DFT results

Within HSE06, ordered Y$_3$CTe$_{0.5}$S$_{1.5}$ (space group C2/m) is found to have a calculated E$_{gap}$ with SO coupling of 0.00 eV.
RhAu$_2$Zn$_5$ (space group I4/mmm) was studied in r2SCAN, where its bare Drude plasma energy equals 6.79 eV, its lowest principal unscreened plasma frequency equals 5.25 eV, its energy of the lowest-lying plasmon equals 12.73 eV, its plasmonic quality factor −ε$_1$/ε$_2$ at 633 nm equals 0.56, its α$_s$ (opaque sample) equals 32 % and its light transmittance τ$_v$ of a 10 nm layer equals 31 %.
Within r2SCAN, Sc$_5$As$_4$S (space group I4/m) is found to have a formation energy from the elements of -1.73 eV/atom.
Within r²SCAN shifted to the HSE06 gap, Na$_2$Rh$_2$ZrO$_6$ (space group C2/m) is found to have a static refractive index n(0) of 2.14, an ε$_∞$ of 4.57, an index of refraction at 589 nm of 2.21, a static electronic birefringence of 0.285, an optical anisotropy Δn (589 nm) of 0.327 and an Abbe value of 21.
Sc$_2$CoNiGa$_4$ (space group Amm2) was studied in r2SCAN, where its bulk modulus K equals 120 GPa.
TmNiGa$_4$ (space group Cmcm) was studied in r2SCAN, where its lightness (L*) equals 82, its CIELAB a* equals 0.00, its b* equals 0.00 and its colour coordinate C* (CIELAB) equals 1.
Within r2SCAN, PbZn$_2$F$_6$ (space group P$\bar{3}$1m) is found to have a main component V$_{zz}$ of the EFG tensor at F of -6.20 ×10²¹ V/m² and a F-site field-gradient asymmetry parameter of 0.04.
La$_3$RhIn$_3$Pb$_2$ (space group P$\bar{6}$2m) was studied in r2SCAN, where its La 5d contribution to N(E$_F$) in states per eV per La atom equals 0.60, its La 4f contribution to N(E$_F$) in states per eV per La atom equals 0.060, its Rh 4d contribution to N(E$_F$) in states per eV per Rh atom equals 0.65, its In 5s contribution to N(E$_F$) in states per eV per In atom equals 0.093, its In 5p contribution to N(E$_F$) in states per eV per In atom equals 0.22 and its Pb 6s contribution to N(E$_F$) in states per eV per Pb atom equals 0.048.